Computed values

Crystal  Symmetry  System  Functional  Result
Bi2O2Se (bismuth oxyselenide)  I4/mmm, No. 139  (101) facet, 3.7 Å thick layer  LDA  electron affinity χ 3.7 eV
Hf2PtNiGe2  R3m  -  PBE  CBM effective mass 0.81 m0
Fe3Cu3Al2  R-3m, No. 166  substitutional cobalt on the iron site (CoFe) (next to 6 Al, 6 Cu and 2 Fe), doped with 16.7% cobalt  PBEsol  unit-cell parameter a 4.067 Å; c-axis length 19.68 Å; avg. dopant–NN distance (14 neighbors) 2.636 Å; relative change in mean atomic volume -0.641 %
lonsdaleite germanium(11-20)  -  slab thickness 10.0 Å, H-passivated  PET-OMAD-S (machine-learned potential)  surface formation energy with respect to the bulk and H2 molecules 0.328 J m⁻²